Calculated properties

## Au9AgIn2 (No. 123), neutral vacant Au site (Va_Au) (site 4 of 4), 24-atom cell
HSE06 results
DOS within ~0.4 eV of EF: 0.263 states/eV per atom

## Zr3NbGa2C2 (No. 156)
r2SCAN results
DOS within ~0.2 eV of EF: 0.343 states/eV per atom

## HfFe5 (No. 216), neutral vacant Hf site (Va_Hf), 24-atom cell, Fe-rich
MACE-MPA-0 (machine-learned potential) results
defect formation enthalpy ΔHf: 3.76 eV

## TiPtIn (No. 189)
WC results
net magnetization: 0.12 Bohr magnetons per atom